DFT results

At the DFT-PBEsol level, Fe3 Mn2 Ni6 Pd1 [Pmm2] (remark: doubtful) shows a net magnetic moment μ of 0.92 μB/atom.
According to MS1, Cu3 Mn1 Zn4 [P4/mmm] (ε_biax = +1.5% in the (100) plane) has a net magnetic moment μ of 0.35 μB/atom.
At the v2-sregTM level, Cd1 Co1 F5 [Immm] shows a net magnetic moment μ of 0.57 μB/atom.
According to DFT-r2SCAN, Fe1 Ta6 V1 [Cmmm] has a net magnetic moment μ of 0.11 μB/atom.
According to DFT-r2SCAN, half-Heusler HoNiBi has a net magnetic moment μ of 1.26 μB/atom.
According to DFT-HSE06, HfNb3Co8Ru4 [Pm-3m] has a net magnetic moment μ of 1.19 μB/atom.
At the DFT-HSE06 level, Cl6 Mg2 Mn1 [C2/m] (FM state) shows a net magnetic moment μ of 0.56 μB/atom.
According to BLYP, Ga1 Ni7 [I4/mmm] has a net magnetic moment μ of 0.31 μB/atom.
At the vdW-DF2 level, Al1 Co2 Ni1 Pt2 [C2/m] (moments aligned in the same direction) shows a net magnetic moment μ of 0.64 μB/atom.
At the DFT-PBEsol level, Cd1 Mn1 Pd1 Ti1 [Pmmm] (+1.5% biaxial (010) strain at constant perpendicular cell length) (remark: doubtful) shows a net magnetic moment μ of 0.31 μB/atom.
At the DFT-HSE06 level, Mn2 Sm1 Sn2 [I4/mmm] (constrained to the SmMn2Ge2 lattice) shows a net magnetic moment μ of 2.68 μB/atom.
According to rev-vdW-DF2, NiGe2F6 [C2/m] has a net magnetic moment μ of 0.22 μB/atom.
At the DFT-PBEsol level, Al2 Cr3 Ga2 [Cmmm] shows a net magnetic moment μ of 0.75 μB/atom.
At the DFT-PBEsol level, Fe5PtPdNi [Imma] shows a net magnetic moment μ of 1.83 μB/atom.
At the DFT-HSE06 level, Mn2Fe2PtNi3 [C2/m] shows a net magnetic moment μ of 0.11 μB/atom.
At the DFT-r2SCAN level, Fe1 Ga2 Pt1 [P4/mmm] (remark: doubtful: it relaxed to a cell whose proportions differ from the given one's by over 8%) shows a net magnetic moment μ of 0.56 μB/atom.
At the rev-vdW-DF2 level, dichromium phosphide (Cr2P) [Pnma] shows a net magnetic moment μ of 0.32 μB/atom.
At the DFT-r2SCAN level, Bi5 O12 V2 [C2/m] (ferromagnetic (110) planes stacked antiferromagnetically) shows a net magnetic moment μ of 0.05 μB/atom.
According to DFT-PBEsol, Ca1 In4 V2 [I4/mmm] (constrained to the CaTi2In4 lattice) has a net magnetic moment μ of 0.18 μB/atom.
According to rMS-RPBEl, ReZrSe4 [Cmmm] has a net magnetic moment μ of 0.21 μB/atom.
At the DFT-r2SCAN level, PbRuO3 [Pnma] (at 2 GPa) shows a net magnetic moment μ of 0.39 μB/atom.
According to DFT-r2SCAN, Bi1 Ga2 Mn1 O8 [Cmmm] (constrained to the MnGa2SbO8 lattice) has a net magnetic moment μ of 0.17 μB/atom.
At the DFT-HSE06 level, Co2 Ni1 Pt1 [Pmmm] shows a net magnetic moment μ of 1.30 μB/atom.
According to DFT-r2SCAN, Hf5Cr2N3 [R-3m] has a net magnetic moment μ of 0.51 μB/atom.